At the LDA level, Hg5S3Te2 (I-4m2, tetragonal) shows a lowest optical phonon at the zone centre (negative if imaginary) of 10.44 cm⁻¹.